DFT results

formula & symmetry & case & method & remark & surface energy γ [J/m2] \\
\hline
platinum monoboride & I4/mmm & (100) face, 9.5 Å slab & PET-MAD-S 1.6 (machine-learned potential) & - & 2.17 \\
Au-Ag-Zn compound Au$_{2}$AgZn$_{4}$ & R$\bar{3}$m & (0001) face, 6.9 Å slab & r2SCAN meta-GGA & - & 1.01 \\
SrMgZn$_{2}$Ge$_{2}$ (strontium magnesium zinc germanide) & P$\bar{3}$m1 & (11$\bar{2}$0) face, 10.7 Å slab & HSE12s & doubtful: it includes the strain energy of another functional's geometry & 0.65 \\
AgZnVO$_{4}$ (silver zinc vanadium oxide) & I$\bar{4}$ & (100) face, 5.1 Å slab & DFT (PBEsol) & - & 0.47 \\
MnCd$_{4}$S$_{4}$Se & I$\bar{4}$ & (100) face, 13.8 Å slab & HSE06 hybrid DFT & - & 0.75 \\
ScNb$_{2}$B$_{4}$ (scandium niobium boride) & Immm & (010) face, 5.0 Å slab & PET-OMAD-S (machine-learned potential) & - & 3.57 \\
Fe-Pd compound FePd$_{4}$ & I4/m & (110) face, 12.9 Å slab & r2SCAN meta-GGA & doubtful: it includes the strain energy of another functional's geometry & 1.83 \\
Ti-Cu-Al compound TiCu$_{3}$Al$_{2}$ & P6$_{3}$/mmc & (10$\bar{1}$0) face, 3.5 Å slab & EAM (force field) & - & 1.51 \\
potassium cyanamide & C2/m & (100) face, 10.9 Å slab & PET-MAD-S 1.6 (machine-learned potential) & - & 0.53 \\
Pd$_{3}$Ge (palladium germanide) & Pnma & (010) face, 7.8 Å slab & SG4 & doubtful: it includes the strain energy of another functional's geometry & 1.84 \\
Pd-Ni-In compound Pd$_{4}$NiIn$_{5}$ & P4/mmm & (110) face, 4.5 Å slab & DFT-LDA & doubtful: it includes the strain energy of another functional's geometry & 1.23 \\
Ag$_{5}$F$_{3}$Br$_{2}$ & C2/m & (100) face, 10.3 Å slab & HSEsol+SOC & doubtful: it includes the strain energy of another functional's geometry & 0.37 \\